{"formula": "a-InGaZnO4 (cooling rate 270 K/ps)", "case": "O atom (bonded to 2 In and 1 Zn; 3.61 Å from the defect) at an O vacancy holding two H (charge 0; as two H on metals; the missing O was bonded to 2 In and 1 Ga; nearest metals Ga at 1.8 Å, In at 2.3 Å, Zn at 2.8 Å, In at 2.9 Å and Zn at 3.5 Å)", "xc": "LAK on r2SCAN geometries", "remark": "such values missed their lab check; a learned potential made the glass; includes a lasting rearrangement of the glass", "C_Q(¹⁷O) [MHz]": 3.95}